With mTASK, we obtain for ordered ZrSe0.5S0.5 [Pc] an optical absorption threshold at 10 per micron of 0.907 eV, a reflectivity at 589 nm of 47.09 %, an index of refraction n for 589 nm light of 3.188 and an Im(ñ) at 589 nm of 2.562.
With ωB97X, we obtain for LaAgSe2O8 [P-3m1] an optical absorption threshold at 10 per micron of 9.976 eV, a reflectivity at 589 nm of 4.742 %, an index of refraction n for 589 nm light of 1.557, an Im(ñ) at 589 nm of 0.000, an index of refraction n for 193 nm light of 1.639 and an Im(ñ) at 193 nm of 0.000.
Calculations on MgBeZn2O4 [I-42m] with GGA-PBEsol yield an optical absorption threshold at 10 per micron of 3.687 eV, a reflectivity at 589 nm of 12.66 %, an index of refraction n for 589 nm light of 2.104, an Im(ñ) at 589 nm of 0.006, an index of refraction n for 193 nm light of 2.057 and an Im(ñ) at 193 nm of 0.482.
Calculations on BaN3Cl [P2_1/m] with HSE06 hybrid DFT yield an optical absorption threshold at 10 per micron of 5.858 eV, a reflectivity at 589 nm of 8.883 %, an index of refraction n for 589 nm light of 1.849, an Im(ñ) at 589 nm of 0.000, an index of refraction n for 193 nm light of 2.648 and an Im(ñ) at 193 nm of 0.855.
With GGA-PBEsol, we obtain for ordered Ga0.4Al0.6P [Cm] an optical absorption threshold at 10 per micron of 2.964 eV, a reflectivity at 589 nm of 31.50 %, an index of refraction n for 589 nm light of 3.558, an Im(ñ) at 589 nm of 0.008, an index of refraction n for 193 nm light of 1.202 and an Im(ñ) at 193 nm of 2.770.
With GGA-PBEsol, we obtain for NaSbSeS [P2/m] an optical absorption threshold at 10 per micron of 1.945 eV, a reflectivity at 589 nm of 43.96 %, an index of refraction n for 589 nm light of 4.792, an Im(ñ) at 589 nm of 0.809, an index of refraction n for 193 nm light of 0.750 and an Im(ñ) at 193 nm of 1.501.
With B1WC, we obtain for ordered ZnS0.75Se0.25 [Cm] an optical absorption threshold at 10 per micron of 4.173 eV, a reflectivity at 589 nm of 18.80 %, an index of refraction n for 589 nm light of 2.531, an Im(ñ) at 589 nm of 0.000, an index of refraction n for 193 nm light of 3.422 and an Im(ñ) at 193 nm of 1.205.
Calculations on wurtz-stannite Ag2CdGeS4 with r2SCAN meta-GGA yield an optical absorption threshold at 10 per micron of 2.743 eV, a reflectivity at 589 nm of 21.80 %, an index of refraction n for 589 nm light of 2.735, an Im(ñ) at 589 nm of 0.200, an index of refraction n for 193 nm light of 2.313 and an Im(ñ) at 193 nm of 1.554.
With GGA-PBEsol, we obtain for Sc4Si3GeO14 [R-3m] an optical absorption threshold at 10 per micron of 4.693 eV, a reflectivity at 589 nm of 14.28 %, an index of refraction n for 589 nm light of 2.215, an Im(ñ) at 589 nm of 0.000, an index of refraction n for 193 nm light of 2.521 and an Im(ñ) at 193 nm of 1.158.
Calculations on ordered LaBiO2I1.5Br0.5 [I4mm] with rev-vdW-DF2 yield an optical absorption threshold at 10 per micron of 3.015 eV, a reflectivity at 589 nm of 24.09 %, an index of refraction n for 589 nm light of 2.921, an Im(ñ) at 589 nm of 0.128, an index of refraction n for 193 nm light of 1.669 and an Im(ñ) at 193 nm of 1.501.
With GGA-PBEsol, we obtain for Cd2HgS3 [Imm2] an optical absorption threshold at 10 per micron of 2.173 eV, a reflectivity at 589 nm of 24.52 %, an index of refraction n for 589 nm light of 2.888, an Im(ñ) at 589 nm of 0.434, an index of refraction n for 193 nm light of 2.020 and an Im(ñ) at 193 nm of 1.528.
Calculations on PdGeSe3 [C2/m] with mTASK yield an optical absorption threshold at 10 per micron of 2.238 eV, a reflectivity at 589 nm of 31.98 %, an index of refraction n for 589 nm light of 3.587, an Im(ñ) at 589 nm of 0.232, an index of refraction n for 193 nm light of 2.289 and an Im(ñ) at 193 nm of 1.419.
Calculations on B2CS [I-42d] with HSE06 hybrid DFT yield an optical absorption threshold at 10 per micron of 5.098 eV, a reflectivity at 589 nm of 20.45 %, an index of refraction n for 589 nm light of 2.651, an Im(ñ) at 589 nm of 0.000, an index of refraction n for 193 nm light of 3.643 and an Im(ñ) at 193 nm of 0.504.
Calculations on PbTa2V2O11 [R-3m] with rSCAN yield an optical absorption threshold at 10 per micron of 3.766 eV, a reflectivity at 589 nm of 15.59 %, an index of refraction n for 589 nm light of 2.305, an Im(ñ) at 589 nm of 0.000, an index of refraction n for 193 nm light of 1.993 and an Im(ñ) at 193 nm of 1.448.
Calculations on CoRhAs2S2 [P2_1] with r2SCAN meta-GGA yield an optical absorption threshold at 10 per micron of 1.616 eV, a reflectivity at 589 nm of 51.04 %, an index of refraction n for 589 nm light of 5.231, an Im(ñ) at 589 nm of 1.978, an index of refraction n for 193 nm light of 1.308 and an Im(ñ) at 193 nm of 2.196.
Calculations on ordered Mo0.25W0.75SSe [Pm] with rev-vdW-DF2 yield an optical absorption threshold at 10 per micron of 1.883 eV, a reflectivity at 589 nm of 43.56 %, an index of refraction n for 589 nm light of 4.775, an Im(ñ) at 589 nm of 0.704, an index of refraction n for 193 nm light of 1.697 and an Im(ñ) at 193 nm of 2.335.